Computed values

r2SCAN predicts that NaBO2 [Pna21, #33] has a magnetization M of 0.0 μ_B/atom.